DFT results

WC predicts that Cs3SF (Pm-3m) has an elastic stiffness c44 of 6.03 GPa, a Poisson's ratio (Hill) of 0.295, a longitudinal wave velocity of the polycrystalline aggregate of 2.788 km s⁻¹, an isotropic aggregate V_S of 1.502 km s⁻¹ and a Θ_D (elastic) of 153.1 K.

MACE-MPA-0 (machine-learned potential) gives Mn2In3 (P4/m) (lattice parameters set to Ti2In3 values) an elastic stiffness c44 of 16.51 GPa, a Poisson's ratio (Hill) of 0.354, a longitudinal wave velocity of the polycrystalline aggregate of 3.172 km s⁻¹, an isotropic aggregate V_S of 1.507 km s⁻¹ and a Θ_D (elastic) of 186.2 K.